DFT results

According to rev-vdW-DF2, the loss of the N(CH3)2 ligand from adsorbed Al(N(CH3)2)(Cp) to form surface-bound Al(Cp) and N(CH3)2 species on Al/Rh-terminated RhAl(110) has a Al-N distance in the transition state (breaking bond) of 2.81 Å, a magnitude of the transition state's imaginary frequency (rigid slab) of 136 cm-1, a net Bader charge on the adsorbate in the transition state of 0.25 e and a zero-point correction to the forward barrier of -0.02 eV.